We ran r²SCAN with HSE06's shift on Se-Sb-Ge glass (35 at.% Sb and 26 at.% Ge, balance Se) (remark: a learned potential made the glass) and found that its RI at 1550 nm is 4.176. When zinc gallium oxide glass (Zn0.56Ga0.44O1.22) is calculated with r²SCAN with HSE06's shift (remark: a learned potential made the glass), the RI at 633 nm is 1.958. We ran r²SCAN with HSE06's shift on bismuth silicon lead oxide glass (Bi0.44Si0.4Pb0.16O1.62) (remark: a learned potential made the glass) and found that its computed Tauc band gap is 3.64 eV and its RI at 633 nm is 2.062. When amorphous Fe52Ni24B12Co12 is calculated with r2SCAN (remark: a learned potential made the glass), the material density is 7.899 g cm⁻³, the average atomic coordination is 12.3, the mean nearest-neighbour bond distance is 2.486 Å and the formation energy E_f is 0.0321 eV per atom. We ran r²SCAN+rVV10 on Si-P-O glass (cation ratio Si:P = 88:12) (remark: a learned potential made the glass) and found that its material density is 2.321 g cm⁻³, its E-modulus is 68.8 GPa, its average number of nearest neighbors per cation is 4.01, its mean nearest-neighbour bond distance is 1.611 Å and its formation energy E_f is -2.88 eV per atom. We ran r²SCAN with HSE06's shift on amorphous Zr58Hf42 oxynitride with 42% N (remark: a learned potential made the glass) and found that its computed Tauc band gap is 3.21 eV and its RI at 633 nm is 2.500. We ran r²SCAN+rVV10 on Ti-Al-O glass (cation ratio Ti:Al = 91:9) (remark: a learned potential made the glass) and found that its material density is 3.930 g cm⁻³, its E-modulus is 133 GPa, its average number of nearest neighbors per cation is 5.67, its mean nearest-neighbour bond distance is 1.937 Å and its formation energy E_f is -3.28 eV per atom. When lanthanum zirconium silicon hafnium oxide glass (La0.35Zr0.3Si0.2Hf0.15O1.825) is calculated with r²SCAN with HSE06's shift (remark: a learned potential made the glass), the computed Tauc band gap is 5.54 eV and the RI at 633 nm is 1.997. We ran r²SCAN with HSE06's shift on hafnium magnesium zirconium oxide glass (Hf0.5Mg0.28Zr0.22O1.72) (remark: a learned potential made the glass) and found that its computed Tauc band gap is 5.37 eV and its RI at 633 nm is 2.030. We ran r2SCAN on Si-Sr-O glass (cation ratio Si:Sr = 92:8) (remark: a learned potential made the glass) and found that its static relative permittivity is 4.56. We ran r2SCAN on Se-Ga-Sb glass (30 at.% Ga and 11 at.% Sb, balance Se) (remark: a learned potential made the glass) and found that its static relative permittivity is 15.9. We ran r²SCAN with HSE06's shift on amorphous As26Te40Se34 (remark: a learned potential made the glass) and found that its RI at 1550 nm is 3.757. When amorphous Hf54Y46 oxide is calculated with r2SCAN (remark: a learned potential made the glass), the static relative permittivity is 19.3. We ran r²SCAN with HSE06's shift on Ge-Te-Sb glass (38 at.% Te and 16 at.% Sb, balance Ge) (remark: a learned potential made the glass; this method failed a lab check: Tauc gap, between like materials) and found that its computed Tauc band gap is 0.318 eV. We ran r2SCAN on amorphous Co85P15 (remark: a learned potential made the glass) and found that its material density is 8.343 g cm⁻³, its average atomic coordination is 12.2, its mean nearest-neighbour bond distance is 2.486 Å and its formation energy E_f is -0.0439 eV per atom. When Se-As-Ge glass (25 at.% As and 7 at.% Ge, balance Se) is calculated with r²SCAN with HSE06's shift (remark: a learned potential made the glass; this method failed a lab check: Tauc gap, between like materials), the computed Tauc band gap is 1.60 eV.